Q: What does rev-vdW-DF2 give for As substituting for S (site 4 of 4) in TaWS4 (P-3m1) (12.5% As)?
A: The density of states within about 0.4 eV of the Fermi level is 0.339 states/eV per atom.